Calculated properties

[harmonic transition-state theory on r²SCAN+rVV10//rev-vdW-DF2] surface reaction CoH(PF2)_ads → Co(PF2)_ads + H_ads on CoAl(110), Al/Co termination (remark: the same calculation in rev-vdW-DF2 missed its lab check on barriers; the energy of spin polarization is rev-vdW-DF2's; may be too high, as its change with spin is borrowed; the slab's lower magnetic state isn't used): log10 of the forward rate constant in s⁻¹ (200 °C) = 12.4, log10 of the forward rate constant in s⁻¹ (300 °C) = 12.5, log10 of the forward rate constant in s⁻¹ (400 °C) = 12.6, log10 of the backward rate constant in s⁻¹ (300 °C, per site at unit coverages) = 11.3
[CCSD(T)//ωB97X-D3(BJ)] the gas-phase dissociative ionization e⁻ + GeEt3 → GeEt2 + C2H5⁺ + 2 e⁻ (remark: not checked against measurements): thermochemical threshold energy at 0 K = 10.06 eV
[HSE06 + Boltzmann transport with a constant relaxation time] half-Heusler MgPdSb, structure optimized with r2SCAN (remark: the same calculation in r2SCAN missed its lab check on Hall coefficients for a constant mean free path): ordinary weak-field Hall coefficient at 295 K (negative if electron-like) = 1.70 ×10⁻¹⁰ m³/C
[ωB97M-V//r²SCAN+rVV10] methylated a-SiO2 slab modeling SiOCH, bearing 2.8 Si-CH3 groups and 1.4 OH groups per nm², reaction Mo(CO)6 → Mo(CO)5* + CO, surface cell area 1.45 nm² (remark: not checked against measurements; one patch of a glass that a learned potential made; the slab may have a lower form): reaction energy (from the separated reactants to the adsorbed products) = 0.28 eV, reaction energy (from the separated reactants to the separated products) = 0.44 eV, desorption energy of the gaseous product = 0.17 eV
[ωB97X-D3(BJ)] reactant complex of the gas-phase reaction Hf(CH3)2Cp2 + Si(OH)(OSiH3)3 → Hf(OSi(OSiH3)3)(CH3)2Cp + CpH, singlet; second reactant: a molecular model of a lone silanol; surface modeled: silica: H-C distance (bond that the reaction forms) = 3.02 Å, H-C Mayer bond order (bond that the reaction forms) = 0.00
[PBEsol ΔSCF on r²SCAN+rVV10 geometries] clean (110) surface of NiAl, Al atom (bonded to O and 2 C, and to Ni of the surface) of intact adsorbed AlMe2(OiPr), θ = 1.08 nm⁻² (remark: not checked against measurements): core-level Al 2p3/2 binding-energy shift (relative to Al bonded to O and 2 C in gaseous AlMe2(OiPr), after adding the adsorbate-free surface's work function) = -2.13 eV
[DD-r²SCAN] diamond cubic Si [Fd-3m], interstitial Cd, net spin 0 μB at charge +2 and 1 μB at charge +1 (remark: one charge is never the lowest (negative U); such values missed their lab check): vertical emission energy if radiative (electron capture at charge +2) = 0.60 eV, vertical photoionization energy (electron release from charge +1) = 0.62 eV, vertical emission energy if radiative (hole capture at charge +1) = 0.53 eV, vertical photoionization energy (hole release from charge +2) = 0.55 eV
[a collision-limit estimate on CCSD(T)//PBE0-D3(BJ)] gas-phase reaction GeCl2(NCMe) → GeCl2 + MeCN, NCMe: acetonitrile (remark: not checked against measurements): log10 of an upper bound on the high-pressure rate constant in s⁻¹ (200 °C) = 11.9, log10 of an upper bound on the high-pressure rate constant in s⁻¹ (300 °C) = 12.7
[r²SCAN+rVV10] freestanding (11-20)-oriented film of wurtzite ZnO (P63mc, 10 cation layers thick), exchange of one O for 2 F on both faces, 1 per face per 29 Å² cell (remark: not checked against measurements): effective coordination number in cation layer 1 (counted from the surface, mean of both faces) = 3.4, effective coordination number in cation layer 2 (counted from the surface, mean of both faces) = 4.0, effective coordination number in cation layer 3 (counted from the surface, mean of both faces) = 4.0, effective coordination number in cation layer 4 (counted from the surface, mean of both faces) = 4.0, effective coordination number in cation layer 5 (counted from the surface, mean of both faces) = 4.0
[ωB97M-V//ωB97X-D3(BJ)] gas-phase dissociation GaBr3(NCMe)⁻ (in loosely held pieces) → GaBr2(NCMe) + Br⁻, NCMe: acetonitrile (remark: not checked against measurements): dissociation energy at 0 K = 2.16 eV
[ωB97M-V//ωB97X-D3(BJ)] electron-attachment-induced cleavage of vapor-phase SiO(OH)2 into neutral Si(OH)2 and the atomic oxygen anion (remark: not checked against measurements): thermochemical threshold energy at 0 K = 4.15 eV
[HSE06] monoclinic Ga2O3, P substituting for O, charge 0, spin 1/2, on the O site with 3 Ga at a mean 1.91 Å, about Cs symmetry, nucleus: Ga with 5 O at 1.95 to 2.18 Å and 1 P at 2.27 Å, 2.27 Å from the atom with the most spin, mean of 2 alike (remark: this charge is never the stable one; the isotropic part lacks core polarization): principal ⁶⁹Ga hyperfine value (smallest in size) = 23.5 MHz, principal ⁶⁹Ga hyperfine value (middle in size) = 24.7 MHz, principal ⁶⁹Ga hyperfine value (largest in size) = 41.1 MHz
[r²SCAN ΔSCF on r²SCAN+rVV10 geometries] clean (110) surface of tungsten, C atom (in C3H9Si; bonded to 3 H and Si, and to W of the surface; one of 2 alike) of the adsorbed product of the step SiMe3(NMe2) → SiMe3* + NMe2*, θ = 0.88 nm⁻² (remark: its lab check passed, but had no case like this; the product may have lower forms): core-level C 1s binding energy (from the Fermi level, calibrated to one measured line) = 283.95 eV
[transition-state theory on optB88-vdW//r²SCAN+rVV10] bare cobalt(0001), reaction Ru(EtCp)2 → Ru(EtCp)* + EtCp* (Ru(EtCp)2 = bis(ethylcyclopentadienyl)ruthenium) at a full inhibitor layer of bis(dimethylamino)dimethylsilane (bound by SiMe2(NMe2)2 → SiC6H17N2* + ½ H2; 0.7 per nm²), 1.47 nm² supercell, gas pressure 10 Pa (remark: not checked against measurements; from a constrained structure, not a true saddle; the inhibitors move aside, over an unknown barrier; with estimated vibrations): log10 of the net rate per site in s⁻¹, ignoring competing reactions (150 °C) = 4.2, log10 of the net rate per site in s⁻¹, ignoring competing reactions (250 °C) = 4.1, log10 of the net rate per site in s⁻¹, ignoring competing reactions (350 °C) = 3.6
[LAK on r²SCAN geometries] amorphous In-Ga-Zn oxide (In:Ga:Zn = 5:1:6), O atom (bonded to 2 In and 2 Zn at 2.01 to 2.59 Å), defect-free, quenched sample 2 (remark: such values missed their lab check; a learned potential made the glass): quadrupole coupling C_Q of ¹⁷O = 2.68 MHz
[HSE06-D3(BJ)//r²SCAN+rVV10] amorphous Si3N4 with 4.3 NH2 and 4.3 NH per 100 Å² of surface, reaction N-H* + HfCl4 → N-HfCl3* + HCl at a full inhibitor layer of butanoic acid (bound by nPrCOOH + NH2* → C4H7O2* + NH3; 4.3 per nm²), less one molecule per cell,, surface cell area 1.16 nm² (remark: not checked against measurements; its edge-sharing tetrahedra may be unusually reactive; one patch of a glass that a learned potential made; the slab has a lower form): transition-state energy (relative to the separated reactants) = 0.11 eV, activation barrier (from the adsorbed state) = 1.71 eV, shift of the transition-state energy by the inhibitor (inhibited less uninhibited surface, each at its best site) = 1.61 eV, reaction energy (from the separated reactants to the adsorbed products) = -0.52 eV, reaction energy (from the separated reactants to the separated products) = -0.41 eV